Calculated properties

NH3 adsorbed on Mo(111) was studied in r²SCAN+rVV10//rev-vdW-DF2 (remark: the same calculation in rev-vdW-DF2 missed its lab check on binding energies), where its free energy of adsorption with harmonic vibrational contributions at 200 °C and 10 Pa equals -0.11 eV, its free energy of adsorption with harmonic vibrational contributions at 300 °C and 10 Pa equals 0.10 eV and its free energy of adsorption with harmonic vibrational contributions at 400 °C and 10 Pa equals 0.31 eV.
The point defect Cr_Ga in gallium mononitride (GaN) (charge 0, spin 3/2, about C1 symmetry, nucleus: Ga with 4 N at 1.95 to 1.96 Å, 3.2 Å from the atom with the most spin, mean of 2 alike) was studied in r²SCAN on HSE06 geometries (remark: the isotropic part lacks core polarization; in a test radical the isotropic part was over 25% off the all-electron value), where its Fermi contact term for ⁶⁹Ga equals 29.2 MHz and its dipolar hyperfine coupling T(⁶⁹Ga) (A∥ = A_iso + 2T) equals 1.38 MHz.
the surface reaction SiHBr_ads → SiBr_ads + H_ads on C54-type TiSi2(131) terminated by both Si and Ti atoms (axis convention a < b < c) was studied in rev-vdW-DF2 (remark: this method missed its lab check; further bonds break past the saddle; the top lies below the separated reactants or products), where its forward activation barrier from the adsorbed reactant equals 0.32 eV.
Within RPA+rSE@PBEsol//r²SCAN+rVV10, H2S(ads) on a-SiO2, Si-CH3 site density 4.1 /nm² (molecularly adsorbed at 0.69 per nm²) (remark: not checked against measurements; one small patch, and a learned potential made the glass) is found to have an adsorbate binding energy E_b (more negative = stronger binding) of -0.35 eV.
The In_Si–As_Si center in elemental silicon (Si) (charge 0, atom: In with 3 Si at 2.51 Å and 1 As at 2.62 Å, part of the defect) was studied in HSE06 ΔSCF on r²SCAN geometries (remark: such values missed their lab check, which had only other elements; one k-point can split like atoms by about 0.3 eV), where its In 3d core-level shift with respect to In_Si in the -1 charge state equals 0.67 eV.
Within r²SCAN+rVV10, vacancy-compensated Tm-doped ZrO2 (monoclinic, P21/c) with 18.8% Tm on cation sites and 4.69% vacancies on O sites (fully relaxed, single Zr26Tm6O61 SQS) (remark: not checked against measurements; the monoclinic phase is strongly distorted) is found to have a shortest lattice parameter of the pseudocubic cell of 5.192 Å, a middle pseudocubic lattice parameter of 5.193 Å and a longest pseudocubic lattice constant of 5.327 Å.
low-density a-InGaZnO4 (5.24 g/cm³) with interstitial H (168-atom supercell, sample 5) was studied in HSE06 + transition-state theory with r²SCAN prefactors (remark: a learned potential made the glass; the activation energy is too high, to judge by measurements), where its log10 of the effective defect diffusivity in cm²/s at 100 °C, Fermi level at the conduction band minimum, including trapping at charge -1 equals -15.7, its log10 of the effective defect diffusivity in cm²/s at 200 °C, Fermi level at the conduction band minimum, including trapping at charge -1 equals -12.8, its log10 of the effective defect diffusivity in cm²/s at 300 °C, Fermi level at the conduction band minimum, including trapping at charge -1 equals -11.0 and its log10 of the effective defect diffusivity in cm²/s at 400 °C, Fermi level at the conduction band minimum, including trapping at charge -1 equals -9.7.
Within r²SCAN+rVV10, the reaction Ge2H6(g) → GeH3* + GeH3* (dissociative adsorption; GeH3 goes to the Si atom and GeH3 to the Sn atom) at the two atoms of one dimer (bare Si and bare Sn) on otherwise H-terminated Si(001)-(2×1) (2.36 nm² slab cell) is found to have a d_Ge-Si (new bond, final state) of 2.38 Å and a d_Ge-Sn (new bond, final state) of 2.60 Å.
An O atom (bonded to 4 In; 2.67 Å from the defect) at an O vacancy holding two H (charge +2; as one H on metal and a hydroxyl; the missing O was bonded to 4 In; nearest metals In at 2.0 Å, In at 2.1 Å, In at 2.7 Å, In at 2.8 Å and In at 3.8 Å) in In2O3 in the amorphous state was studied in HSE06 on r²SCAN geometries (remark: such values missed their lab check; a learned potential made the glass), where its ¹⁷O quadrupole coupling C_Q (eQV_zz/h) equals -2.52 MHz.
Within HSE06 + one-dimensional multiphonon theory, Se on O's site in monoclinic HfO2 (P21/c) (on the O site with 3 Hf neighbours at a mean 2.08 Å, net spin 0 μB at charge +4 and 1 μB at charge +3, in a metastable form at charge +4) (remark: it has rearranged away from the named sites; one charge is never the lowest (negative U); the host also self-traps holes; the repulsion is overstated; such values missed their lab check badly, and real capture can be far faster) is found to have a hole-capture cross section of the +3 charge state at room temperature, direct multiphonon process of 1.8e-21 cm², a hole-capture cross section of the +3 charge state at 150 K, direct multiphonon process of 1.5e-23 cm², a hole-capture cross section of the +3 charge state at 450 K, direct multiphonon process of 1.6e-20 cm², a hole capture coefficient C_p at room temperature by direct multiphonon capture, initial charge state +3 of 1.2e-14 cm³/s and an activation energy of the hole capture cross section near 300 K for charge state +3 of 0.15 eV.
A surface Al atom (bonded to 3 O and H; 0.3 Å above the adsorbate-free surface's top heavy atom) beside intact adsorbed SiHMe3 on clean α-Al2O3(0001) slab (areal coverage of 0.73 per square nanometer) was studied in r²SCAN ΔSCF on r²SCAN+rVV10 geometries (remark: its lab check passed, but had no case like this; at best metastable, as a reacted form is lower), where its Al 2p3/2 core-level shift with respect to the substrate line equals -0.14 eV, its initial-state term of ΔE_B(Al 2p3/2) relative to the substrate line equals -0.37 eV and its Al 2p3/2 core-level shift from the substrate line (final-state part only) equals 0.23 eV.
The reaction Ge-H* + SiMe3(NMe2) → Ge-NMe2* + SiHMe3 (ligand's swap with surface hydrogen) on H-passivated Ge(100)-(2×1), each dimer atom bonded to one H (1.28 nm² slab cell) was studied in r²SCAN+rVV10 (remark: not checked against measurements), where its activation barrier relative to the adsorbed state equals 1.54 eV, its E_TS relative to separated reactants equals 1.08 eV, its activation energy of the reverse reaction starting from the adsorbed products equals 1.02 eV and its overall activation energy, largest rise from any state to a later one, with desorption included equals 1.54 eV.
Within RPBE, B impurity in the Σ5 (001) twist GB of fcc Ir (solute coverage of one atom per 0.74 nm²) (remark: the same calculation in r2SCAN missed its lab check) is found to have an impurity segregation energy at the preferred site with respect to an interstitial position in bulk Ir (negative = exothermic) of -1.25 eV.
Within r²SCAN+rVV10, a vacancy of Se in free-standing monolayer GaSe (remark: not checked against measurements) is found to have a neutral defect formation energy relative to bulk Se of 2.93 eV, an E_f (q = 0, Ga-rich) of 1.67 eV and an E_f (q = 0, Se-rich) of 2.93 eV.
the intermediate in the aqueous oxidation of the Si-C bond of SiF3-CH3 (a cluster model of a low-k organosilicate) by H2O2 with F⁻ (3 further explicit waters, etchant at 1 mol/L, its parts already together, multistep oxidation; at this point: adduct) was studied in ωB97M-V/SMD//B3LYP-D4, where its WBI of the Si–C bond to the leaving group equals 0.78, its IAO charge on the central Si atom equals 1.90 e, its IAO charge on the leaving C equals -0.94 e and its bond order (Wiberg) of the new Si–O linkage equals 0.66.
Within DFT (r2SCAN), H bound to the Ta vacancy in hexagonal Ta2AlC (P6_3/mmc, no. 194) (H with 1 Al and 2 Ta neighbors, including Ta vacancy formation, chemical potentials from gaseous H2 for H and the pure element for Ta) (remark: not checked against measurements) is found to have a solution energy without ZPE correction of 3.26 eV and a zero-point-corrected energy of solution ΔE_sol of 3.34 eV.